DFT results

Q: What does r2SCAN+rVV10 give for a freestanding (101)-oriented tetragonal Hf$_{0.5}$Zr$_{0.5}$O$_{2}$ (P42/nmc) thin film with a thickness of 6 cation layers (indexed on a 3.6 × 3.6 × 5.2 Å cell, Hf and Zr in alternate planes, with 2 H2O taken up on each face, doped with 2 La for Hf and 1 O vacancy per 45 Å² cell, dopants in the middle layers) (remark: not checked against measurements; the doped film is only metastable)?
A: The mean CN_eff(La) is 7.75, the average La bond length is 2.442 Å, the average Bader effective charge of La is 2.15 e, the d$_{min}$(La–La) is 3.84 Å, the d$_{min}$(La–V_O) is 4.03 Å and the mean per-bond change in bond vector at large distances from the dopants is 0.08 Å.